compound & symmetry & functional & result \\
\hline
GaAl2(PO4)3 & C2 & r²SCAN & m_h at 8° to the (001) plane normal 4.9 m₀; hole effective mass at 8 degrees from the crystallographic a direction 19 m₀; hole effective mass along b 25 m₀ \\
Li2NiTiO4 & P2/m & r2SCAN+U & hole effective mass along b 0.97 m₀; hole effective mass at 5 degrees from the crystallographic a direction 24 m₀ \\
Cs4V2Se7 & C2/m & r2SCAN+rVV10 & m_h at 20° to the (001) plane normal 0.29 m₀; hole effective mass along b 0.72 m₀; hole effective mass at 20 degrees from the crystallographic a direction 11 m₀ \\
Gd4VO4Se4 & C2/m & r²SCAN & m* of holes at 9° from the normal to (100) 1.7 m₀; hole effective mass along b 2.1 m₀; hole effective mass m_h* at 9° from [001] 9.0 m₀ \\